We ran rev-vdW-DF2 on Ti(NH2)Cp adsorbed on N/Ti-terminated TiN(100) and found that its shortest Ti–N bond length between adsorbate and surface is 1.94 angstrom, its shortest bond from adsorbate Ti to surface Ti is 2.90 angstrom, its shortest N–Ti bond length between adsorbate and surface is 2.18 angstrom, its longest intra-adsorbate Ti-C bond length is 2.42 angstrom, its r_max(C–C), adsorbate-internal bonds is 1.44 angstrom and its Ti–N bond length in the adsorbate is 2.04 angstrom.